Simulation summary

With r2SCAN+rVV10, we obtain for Bi4Si3O12(110) [I-43d] on a CaHI(001) [P4/nmm] substrate a work of separation (WoS) of 0.22 J/m², a shortest film–substrate distance of 2.12 angstrom and a dipole-induced potential shift at the interface of -0.65 eV.
With r2SCAN+rVV10, we obtain for Ga2AsP(112) [P-4m2] [zincblende (110)] on a WS2(0001) [P63/mmc] substrate a work of separation (WoS) of 0.25 J/m², a shortest film–substrate distance of 3.33 angstrom and a dipole-induced potential shift at the interface of -0.02 eV.